Simulation summary

When ScBiV2O8 in I-4m2 is calculated with r2SCANh (remark: doubtful: it includes the strain energy of another functional's geometry), the ΔH_mix relative to BiVO4 (I41/amd) and ScVO4 (I41/amd) is 35.40 meV per atom.